{"compound": "bare C54-TiSi2(001)", "system": "inhibitor layer of butanal (bound by butanal → C4H7O* + H*), 1.57 nm² cell", "method": "rev-vdW-DF2//r²SCAN+rVV10", "remark": "r2SCAN+rVV10 missed its lab check on layers' densities and losses; its electronic state is in doubt; the slab has a lower form", "mean reaction energy of the molecules added between 0 and 0.6 per nm² [eV]": -1.87, "mean reaction energy of the molecules added between 0.6 and 1.3 per nm² [eV]": -2.13}
{"compound": "a-Al2O3 (7.2 OH/nm²)", "system": "inhibitor layer of iodoethane (bound by EtI + H* → C2H5* + HI), slab cell with a surface area of 1.11 nm²", "method": "optB88-vdW//r²SCAN+rVV10", "remark": "r2SCAN+rVV10 missed its lab check on layers' densities and losses; one patch of a glass that a learned potential made; the full layer is unfavourable at 200 °C and 100 Pa; the slab has a lower form", "mean reaction energy of the molecules added between 3.6 and 4.5 per nm² [eV]": 0.46, "mean reaction energy of the molecules added between 4.5 and 5.4 per nm² [eV]": 0.81}